Calculated properties

Q: What does r²SCAN give for monoclinic Na2SHBr (space group P21/m)?
A: The average Bader volume per Na atom is 9.7 Å³, the average Bader volume per H atom is 6.3 Å³, the average Bader volume per S atom is 36.1 Å³ and the average Bader volume per Br atom is 42.1 Å³.

Task: estimate the r²SCAN result for tetragonal Bi2TbO4Cl (space group P4/mmm).
Answer: average Bader volume per Tb atom 13.3 Å³, average Bader volume per Bi atom 19.9 Å³, average Bader volume per O atom 13.2 Å³ and average Bader volume per Cl atom 28.5 Å³

Task: estimate the r2SCAN+rVV10 result for monoclinic BiLa5S4 (space group C2/m).
Answer: average Bader volume per La atom 23.3 Å³, average Bader volume per Bi atom 41.2 Å³ and average Bader volume per S atom 28.9 Å³

Q: What does r2SCAN+rVV10 give for RbBiMnSe3 (space group P21/m)?
A: The average Bader volume per Rb atom is 28.3 Å³, the average Bader volume per Bi atom is 23.9 Å³, the average Bader volume per Mn atom is 14.4 Å³ and the average Bader volume per Se atom is 37.4 Å³.

Q: What does r²SCAN give for cubic SnRuFeHf (space group F-43m)?
A: The average Bader volume per Hf atom is 12.8 Å³, the average Bader volume per Fe atom is 14.0 Å³, the average Bader volume per Ru atom is 19.1 Å³ and the average Bader volume per Sn atom is 17.1 Å³.

Task: estimate the r²SCAN result for hexagonal Sn2NiTi6 (space group P-62m).
Answer: average Bader volume per Ti atom 13.2 Å³, average Bader volume per Ni atom 21.5 Å³ and average Bader volume per Sn atom 28.9 Å³

Task: estimate the r²SCAN result for hexagonal CrZr6Te2 (space group P-62m).
Answer: average Bader volume per Zr atom 18.7 Å³, average Bader volume per Cr atom 22.6 Å³ and average Bader volume per Te atom 30.6 Å³

Q: What does r²SCAN give for HfTiZn (space group I4mm)?
A: The average Bader volume per Hf atom is 20.3 Å³, the average Bader volume per Ti atom is 13.2 Å³ and the average Bader volume per Zn atom is 20.0 Å³.

Q: What does r2SCAN+rVV10 give for triclinic C14H17Cl3CuN2O2 (space group P-1)?
A: The average Bader volume per N atom is 13.1 Å³, the average Bader volume per H atom is 6.7 Å³, the average Bader volume per Cu atom is 11.5 Å³, the average Bader volume per C atom is 8.9 Å³, the average Bader volume per O atom is 13.7 Å³ and the average Bader volume per Cl atom is 31.3 Å³.

Task: estimate the r2SCAN+rVV10 result for monoclinic C15H13NO (space group Cc).
Answer: average Bader volume per C atom 10.2 Å³, average Bader volume per H atom 6.2 Å³, average Bader volume per O atom 16.7 Å³ and average Bader volume per N atom 13.6 Å³

Task: estimate the r²SCAN result for trigonal Pd2Rh2Sr3As4 (space group P-3m1).
Answer: average Bader volume per Sr atom 18.9 Å³, average Bader volume per Rh atom 21.5 Å³, average Bader volume per Pd atom 23.8 Å³ and average Bader volume per As atom 24.8 Å³

Q: What does r2SCAN+rVV10 give for monoclinic C8H10BrN3O2 (space group Cc)?
A: The average Bader volume per C atom is 8.5 Å³, the average Bader volume per H atom is 4.3 Å³, the average Bader volume per O atom is 18.0 Å³, the average Bader volume per N atom is 14.1 Å³ and the average Bader volume per Br atom is 39.7 Å³.

Task: estimate the r2SCAN+U+rVV10 result for monoclinic VCs2Cl4F2 (space group C2/m).
Answer: average Bader volume per Cs atom 35.3 Å³, average Bader volume per V atom 7.7 Å³, average Bader volume per Cl atom 30.0 Å³ and average Bader volume per F atom 16.3 Å³

Q: What does r²SCAN give for AgAu2Zn5 (space group I4/mmm)?
A: The average Bader volume per Ag atom is 17.6 Å³, the average Bader volume per Au atom is 20.3 Å³ and the average Bader volume per Zn atom is 12.8 Å³.

Task: estimate the r²SCAN result for monoclinic TaHf2Mg3N6 (space group C2/m).
Answer: average Bader volume per Mg atom 4.8 Å³, average Bader volume per Hf atom 10.2 Å³, average Bader volume per Ta atom 10.3 Å³ and average Bader volume per N atom 14.3 Å³

Q: What does r²SCAN give for tetragonal In6MgSc (space group P4/mmm)?
A: The average Bader volume per Sc atom is 13.7 Å³, the average Bader volume per Mg atom is 7.8 Å³ and the average Bader volume per In atom is 27.6 Å³.

Task: estimate the r²SCAN result for NbPdPt2 (space group Pmmn).
Answer: average Bader volume per Nb atom 11.9 Å³, average Bader volume per Pd atom 14.8 Å³ and average Bader volume per Pt atom 17.6 Å³

Task: estimate the r²SCAN result for tetragonal Ga2AgRh4Fe (space group P4/mmm).
Answer: average Bader volume per Fe atom 9.9 Å³, average Bader volume per Rh atom 16.2 Å³, average Bader volume per Ag atom 14.3 Å³ and average Bader volume per Ga atom 11.5 Å³

Q: What does r²SCAN give for tetragonal In4Au3La (space group P4/mmm)?
A: The average Bader volume per La atom is 24.4 Å³, the average Bader volume per Au atom is 26.9 Å³ and the average Bader volume per In atom is 21.4 Å³.

Q: What does r2SCAN+rVV10 give for monoclinic IrMnTe4 (space group P2/m)?
A: The average Bader volume per Mn atom is 12.8 Å³, the average Bader volume per Ir atom is 20.1 Å³ and the average Bader volume per Te atom is 29.8 Å³.

Task: estimate the r2SCAN+rVV10 result for KRuBr5 (space group P-1).
Answer: average Bader volume per K atom 22.0 Å³, average Bader volume per Ru atom 14.2 Å³ and average Bader volume per Br atom 33.1 Å³

Q: What does r2SCAN+rVV10 give for monoclinic ThLi2Cl8 (space group C2/m)?
A: The average Bader volume per Li atom is 3.7 Å³, the average Bader volume per Th atom is 20.2 Å³ and the average Bader volume per Cl atom is 34.4 Å³.

Q: What does r2SCAN+U give for monoclinic PdCoNa2O4 (space group P2/m)?
A: The average Bader volume per Na atom is 7.5 Å³, the average Bader volume per Co atom is 7.6 Å³, the average Bader volume per Pd atom is 13.0 Å³ and the average Bader volume per O atom is 12.0 Å³.

Q: What does r²SCAN give for tetragonal Au2LaBa (space group P4/mmm)?
A: The average Bader volume per Ba atom is 28.4 Å³, the average Bader volume per La atom is 22.2 Å³ and the average Bader volume per Au atom is 33.5 Å³.